Simulation summary

| crystal | case | method | remark | result |
|---|---|---|---|---|
| amorphous InGaZnO4 (cooled at 270 K/ps) | O atom (bonded to 1 In, 1 Ga and 2 Zn; 2.79 Å from the defect) at interstitial H (charge -1; as H on metal; nearest metals Zn at 1.7 Å, Zn at 1.7 Å, Zn at 2.4 Å, Zn at 2.5 Å and Zn at 3.0 Å) | HSE06 on r2SCAN geometries | such values missed their lab check; a learned potential made the glass; usually not the lowest form at this charge | electric quadrupole coupling constant C_Q of the O-17 nucleus 2.31 MHz |
| Si(111) surface covered with SiO2 | Si dangling bond (backed by three Si, a centre of the Pb family) near the interface, 1.1 Å into the Si from interface 1 | DFT-r2SCAN | one site in one model; the same calculation in HSE06 failed its lab check | Hubbard U of the defect level, U_eff, with q = 0 as the middle charge state 0.91 eV |